Computed values

1. a-Si40N40O20, arsenic substitutional on silicon, site average, Fermi energy at the valence band edge, referenced to orthorhombic black As and elemental Si: r²SCAN (remark: the same calculation in HSE06 failed its lab check in oxides; a learned potential made the glass) formation energy (charge +1) 4.30 eV, formation energy (charge 0) 5.12 eV, formation energy (charge -1) 5.97 eV
2. a-In2O3-Ga2O3-SnO2 (molar ratio 60:21.8:18.2): r2SCAN+rVV10 (remark: a learned potential made the glass) harmonic heat capacity (100 K) 0.170 J/(g K), harmonic heat capacity (150 K) 0.248 J/(g K), harmonic heat capacity (200 K) 0.308 J/(g K), harmonic heat capacity (250 K) 0.352 J/(g K), harmonic heat capacity (300 K) 0.384 J/(g K), harmonic heat capacity (400 K) 0.423 J/(g K)
3. amorphous W67N33: r²SCAN (remark: a learned potential made the glass; this method failed its lab check) total thermal conductivity (100 K) 1.62 W/(m K), total thermal conductivity (150 K) 2.28 W/(m K), total thermal conductivity (200 K) 2.90 W/(m K), total thermal conductivity (250 K) 3.50 W/(m K), total thermal conductivity (400 K) 5.29 W/(m K), total thermal conductivity (500 K) 6.48 W/(m K)
4. amorphous Si55Al30Zn15 oxide: r2SCAN+rVV10 (remark: a learned potential made the glass) density 2.782 g/cm³, Young's modulus 83.418 GPa, mean coordination of the cations 4.113, mean bond length 1.730 Å, formation energy -2.869 eV/atom
5. a-SnO2-SiO2 (molar ratio 76:24): r2SCAN+rVV10 (remark: a learned potential made the glass) mean Born charge (O) -1.93 e, mean Born charge (Si) 3.41 e, mean Born charge (Sn) 4.01 e
6. non-crystalline Si31.6Al10.5O15.6N42.2: r2SCAN+rVV10 (remark: a learned potential made the glass) harmonic heat capacity (100 K) 0.182 J/(g K), harmonic heat capacity (150 K) 0.339 J/(g K), harmonic heat capacity (200 K) 0.483 J/(g K), harmonic heat capacity (250 K) 0.608 J/(g K), harmonic heat capacity (300 K) 0.712 J/(g K), harmonic heat capacity (400 K) 0.868 J/(g K)
7. a-SiO2–ZrO2–B2O3 (71.5 mol% SiO2, 24.9 mol% ZrO2, 3.6 mol% B2O3): r2SCAN+rVV10 (remark: a learned potential made the glass; the cells have voids; this method failed its lab check; its conductivities tend to be low) Allen-Feldman thermal conductivity (600 K) 0.845 W/(m K)
8. a-O45.45Si36.36N18.18, chlorine in an interstitial position, site average at E_F = E_v, μ from the Cl2 molecule: HSE (remark: this method failed its lab check in oxides; a learned potential made the glass; HSE06 spreads holes too much in silica) formation energy (charge +1) 0.15 eV, formation energy (charge 0) 1.20 eV, formation energy (charge -1) 2.66 eV